formula & symmetry & functional & result \\
\hline
As2CdSn2 & R-3m & r2SCAN+rVV10 & atomic volume 24.2 A^3/atom \\
Al4Er2Ge2Rh & I4/mmm & r2SCAN & volumetric mass density 6.82 g/cm^3; signed distance to the hull of all other phases (positive above) -40 meV atom⁻¹; N(EF) 0.21 per eV per atom \\
C2ReY2 & Pnma & r2SCAN+rVV10 & E_form -0.56 eV per atom \\
SSb2Se2 & Pnma & r2SCAN+D4 & net spin moment 0.00 Bohr magnetons per atom \\